Computed values

Calculations on GaAl2InSc4N8 (P2/m, #10) with DFT-PBE (remark: doubtful: it includes the strain energy of another functional's geometry) yield a mixing energy relative to Sc4InAl3N8 and Sc4InGa3N8 in the P2/m structure of 0.010 meV per atom. Calculations on Ga2AlInSc4N8 (P2/m, #10) with DFT (r2SCAN) (remark: doubtful: the cell and its end members may not have kept one structure) yield a mixing energy relative to Sc4InAl3N8 and Sc4InGa3N8 in the P2/m structure of 2.126 meV per atom.